DFT results

[PET-MAD-S 1.6 (machine-learned potential)] SnRu2SeS2 (space group No. 7), (010)-oriented surface, slab thickness = 12.0 Å: surface energy σ = 1.03 J/m2
[SevenNet-l3i5 (machine-learned potential)] Cu5Pt (space group No. 164), (10-10)-oriented surface, slab thickness = 6.8 Å: surface energy σ = 1.57 J/m2
[WC] wurtzite ZnS, (10-10)-oriented surface, slab thickness = 9.8 Å (remark: doubtful: it includes the strain energy of another functional's geometry): surface energy σ = 0.46 J/m2
[SevenNet-0 (machine-learned potential)] Nb2O5 (space group No. 59), (010)-oriented surface, slab thickness = 6.4 Å: surface energy σ = 0.61 J/m2
[DFT (r2SCAN)] Ti4CN (space group Cmmm), (100) surface, 14.1 Å film (remark: doubtful: it includes the strain energy of another functional's geometry): surface energy σ = 2.79 J/m2
[rSCAN] GaIn2PAs2 (space group I-4m2), (100) surface, 8.4 Å film (remark: doubtful: it includes the strain energy of another functional's geometry): surface energy σ = 0.63 J/m2
[SevenNet-l3i5 (machine-learned potential)] Cu2Co (space group No. 139), (001)-oriented surface, slab thickness = 22.5 Å: surface energy σ = 1.30 J/m2
[DFT (PBE)] rock-salt TiN (space group Fm-3m), (001) surface, 4.2 Å film: surface energy σ = 1.33 J/m2
[DFT (LDA)] SnCdSrH2 (space group No. 156), (11-20)-oriented surface, slab thickness = 7.1 Å (remark: doubtful: it includes the strain energy of another functional's geometry): surface energy σ = 0.71 J/m2
[PBE+D3(BJ)] Ga2NAs (space group No. 156), (11-20)-oriented surface, slab thickness = 5.4 Å (remark: doubtful: it includes the strain energy of another functional's geometry): surface energy σ = 0.57 J/m2
[DFT (PBEsol)] ordered Sr0.5Ca0.5Ni2As2 (space group No. 12), (010)-oriented surface, slab thickness = 8.2 Å: surface energy σ = 1.04 J/m2
[DFT (PBE)] TiSiC2 (space group No. 156), (11-20)-oriented surface, slab thickness = 4.9 Å (remark: doubtful: it includes the strain energy of another functional's geometry): surface energy σ = 2.09 J/m2
[DFT (PBE)] AuCa3 (space group No. 62), (010)-oriented surface, slab thickness = 9.7 Å: surface energy σ = 0.73 J/m2
[WC] GaPO4 (space group I-4), (100) surface, 9.9 Å film (remark: doubtful: it includes the strain energy of another functional's geometry): surface energy σ = 0.86 J/m2
[DFT (PBEsol)] ordered W0.6Mo0.4 (space group No. 12), (100)-oriented surface, slab thickness = 7.0 Å: surface energy σ = 3.76 J/m2
[DFT (r2SCAN)] 2H-AlP, (10-10)-oriented surface, slab thickness = 16.8 Å (remark: doubtful: it includes the strain energy of another functional's geometry): surface energy σ = 0.92 J/m2
[MACE-MPA-0 (machine-learned potential)] NiCoSi2 (space group No. 4), (100)-oriented surface, slab thickness = 13.2 Å: surface energy σ = 1.96 J/m2
[DFT (PBE)] GaP, (110)-oriented surface, slab thickness = 3.8 Å (remark: doubtful: it includes the strain energy of another functional's geometry): surface energy σ = 0.62 J/m2; vs experimental value: surface energy 0.94 J/m² ((110) face, fracture energy, fracture experiments)
[DFT (LDA)] CuAuSn (space group I4/mmm), (001) surface, 6.4 Å film: surface energy σ = 0.99 J/m2
[DFT (PBEsol)] Pb2CGe (space group P63mc), (10-10) surface, 10.7 Å film (remark: doubtful: it includes the strain energy of another functional's geometry): surface energy σ = 0.42 J/m2
[DFT (PBE)] TiO (space group P-62m), (10-10) surface, 11.4 Å film (remark: doubtful: it includes the strain energy of another functional's geometry): surface energy σ = 1.97 J/m2
[DFT (LDA)] InP, (110)-oriented surface, slab thickness = 4.2 Å (remark: doubtful: it includes the strain energy of another functional's geometry): surface energy σ = 0.69 J/m2; vs experimental value: surface energy 0.86 J/m² ((110) face, fracture surface energy)
[DFT (LDA)] AlIn2P3 (space group No. 9), (010)-oriented surface, slab thickness = 12.2 Å (remark: doubtful: it includes the strain energy of another functional's geometry): surface energy σ = 0.95 J/m2
[DFT (PBEsol)] Li2AuGa (space group F-43m), (110) surface, 8.7 Å film: surface energy σ = 0.91 J/m2
[DFT (r2SCAN)] HfVO4 (space group I41md), (110) surface, 9.5 Å film (remark: doubtful: it includes the strain energy of another functional's geometry): surface energy σ = 0.90 J/m2
[MACE-MPA-0 (machine-learned potential)] γ-TiAl (space group P4/mmm), (110) surface, 5.9 Å film: surface energy σ = 1.65 J/m2
[DFT (LDA)] NiPtTe2 (space group No. 160), (11-20)-oriented surface, slab thickness = 7.8 Å: surface energy σ = 1.02 J/m2
[DFT (PBE)] ordered ZnS0.5Se0.5 (space group No. 26), (010)-oriented surface, slab thickness = 20.5 Å: surface energy σ = 0.30 J/m2
[DFT (r2SCAN)] AlScLuN3 (space group No. 44), (010)-oriented surface, slab thickness = 6.8 Å: surface energy σ = 1.14 J/m2
[DFT (PBEsol)] VTiSi4 (space group No. 13), (001)-oriented surface, slab thickness = 8.1 Å (remark: doubtful: it includes the strain energy of another functional's geometry): surface energy σ = 2.57 J/m2
[DFT (PBE)] Zr2TiN3 (space group I4/mmm), (110) surface, 4.5 Å film: surface energy σ = 1.33 J/m2
[DFT (LDA)] C16 NiZr2, (101)-oriented surface, slab thickness = 4.0 Å (remark: doubtful: it includes the strain energy of another functional's geometry): surface energy σ = 2.04 J/m2